First-principles data

formula & symmetry & case & method & remark & result \\
\hline
CoSi & P2$_1$3 & random distribution of interstitial nitrogen, concentration of 12.0 per 100 lattice sites, magnetic moments initialized parallel & DFT (PBEsol) & not fully relaxed & density 6.37 g/cm³; volume change from the perfect crystal with as many sites (uncertain by 0.5 points or more) 11.6 % \\
AlH2(iPr-amd) adsorbed on Al/Cu-terminated η2-CuAl(001) (axes b < c < a) & - & iPr-amd: N,N'-diisopropylacetamidinate & rev-vdW-DF2 & - & shortest bond from adsorbate Al to surface Al 2.63 Å; shortest bond from adsorbate Al to surface Cu 2.64 Å; shortest bond from adsorbate N to surface Al 2.08 Å; shortest bond from adsorbate H to surface Al 1.75 Å; Al-C bond length within the adsorbate 2.46 Å; longest C-C bond length within the adsorbate 1.53 Å \\
monoclinic ZrO$_2$ & - & C-for-O substitution, O site with Zr coordination number 3 and average bond distance 2.09 Å, supercell moment 0 μB for charge +6, 1 μB for charge +5 & hybrid DFT (HSE06) & it has rearranged away from the named sites; one charge is never the lowest (negative U); an unsure charge correction; such values missed their lab check & emission width at 0 K (electron capture at charge +6) 0.43 eV \\
ligand-exchange pathway from HfF$_4$ + BBr$_3$ to HfBrF$_3$ + BBr$_2$F in the gas phase & - & - & ωB97M-V//ωB97X-D3(BJ) & not checked against measurements & reaction enthalpy at 298 K -48.1 kJ/mol; Gibbs energy of reaction at 100 °C and 1 bar -55.3 kJ/mol; Gibbs energy of reaction at 200 °C and 1 bar -57.0 kJ/mol; Gibbs energy of reaction at 300 °C and 1 bar -58.7 kJ/mol; Gibbs energy of reaction at 400 °C and 1 bar -60.3 kJ/mol \\